At the r2SCAN+rVV10 level, Tl(NH3)2Cl [C2/c, monoclinic] (remark: without LO-TO splitting) shows a maximum zone-center phonon frequency (no LO-TO splitting) of 3562 cm⁻¹.
At the r²SCAN level, Cu4Al [P213, cubic] (T = 300 K) shows a 3rd-order/2nd-order force ratio in percent for thermal displacements with classical statistics of 19, a Γ_4ph as a percentage of Γ_total for heat-carrying phonons of 8 and a wave-like tunneling share of κ_L in percent of 15.
According to r²SCAN, X2-Lu2SiO5 [C2/c] has an average phonon frequency of the Lu atoms of 136 cm⁻¹, an average phonon frequency of the Si atoms of 600 cm⁻¹ and an average phonon frequency of the O atoms of 475 cm⁻¹.
According to r²SCAN, Sr3Rh2O6 [R-3c] (remark: without LO-TO splitting) has a maximum zone-center phonon frequency (no LO-TO splitting) of 603 cm⁻¹.
At the r2SCAN + SOC level, conduction-band electrons in SrMgB2O5 [P21/c, monoclinic] shows a Seebeck coefficient at 600 K and a carrier concentration of 1e+18 cm⁻³ of -496 μV/K, a Seebeck coefficient at 600 K and a carrier concentration of 1e+19 cm⁻³ of -300 μV/K and a Seebeck coefficient at 600 K and a carrier concentration of 1e+20 cm⁻³ of -126 μV/K.
At the r2SCAN+U level, MnCr2SnO6 [R3, rhombohedral] (T = 600 K) shows a phonon thermal conductivity (κ_ph) of 6.9 W m-1 K-1, a lattice thermal conductivity κ_l in the absence of isotopic disorder of 7.0 W m-1 K-1, a κ_lat (grain size 100 nm) of 4.4 W m-1 K-1, a phonon thermal diffusivity of 1.9 mm²/s, an isochoric heat capacity Cv of 3.56 MJ/(m³ K) and an anharmonic linewidth/frequency (heat-capacity-weighted, %) of 2.5.
At the r²SCAN level, HfTi2Pt4Sb4 [I-42m] (at 300 K) shows a phonon thermal conductivity (κ_ph) of 9.7 W m-1 K-1, a lattice thermal conductivity κ_l in the absence of isotopic disorder of 9.8 W m-1 K-1, a κ_lat (grain size 100 nm) of 4.5 W m-1 K-1, a phonon thermal diffusivity of 5.4 mm²/s, an isochoric heat capacity Cv of 1.80 MJ/(m³ K) and an anharmonic linewidth/frequency (heat-capacity-weighted, %) of 0.49.
According to r²SCAN, vanadium disilicide [Fddd, orthorhombic] has a 1D u_rms(V) at 298 K of 0.051 angstrom and a 1D u_rms(Si) at 298 K of 0.063 angstrom.
According to HSE06 + SOC, conduction-band electrons in calcium orthovanadate [R-3m, rhombohedral] has a Seebeck coefficient at 600 K and a carrier concentration of 1e+18 cm⁻³ of -760 μV/K, a Seebeck coefficient at 600 K and a carrier concentration of 1e+19 cm⁻³ of -561 μV/K, a Seebeck coefficient at 600 K and a carrier concentration of 1e+20 cm⁻³ of -364 μV/K and a Seebeck coefficient at 600 K and a carrier concentration of 1e+21 cm⁻³ of -170 μV/K.
At the r2SCAN + SOC level, CuC2NH2Br [P-1] (remark: The undoped crystal's own electrons and holes change the coefficient by 10 μV/K or more up to 10¹⁹ per cm³ at 900 K, and the second set's often at heavier doping and lower temperature too. Those values hang on the gap, and on giving electrons and holes the same relaxation time. r2SCAN usually makes a gap too narrow. HSE06 gives these bands a gap of 2.04 eV) shows a ratio of electrical conductivity to relaxation time at 600 K without doping of 0.00071 ×10¹⁸ per Ω m s and a ratio of electrical conductivity to relaxation time at 900 K without doping of 0.026 ×10¹⁸ per Ω m s.
At the r²SCAN level, Cu4SnP10 [R3m, rhombohedral] (T = 300 K) shows a frequency below which phonons contribute 50% of κ_L of 105 cm⁻¹ and a frequency below which phonons contribute 90% of κ_L of 175 cm⁻¹.
At the r²SCAN level, SrRuIrO6 [P312] (at 600 K) shows a frequency at 50% cumulative lattice thermal conductivity for 100 nm grains of 67 cm⁻¹ and a frequency at 90% cumulative lattice thermal conductivity for 100 nm grains of 201 cm⁻¹.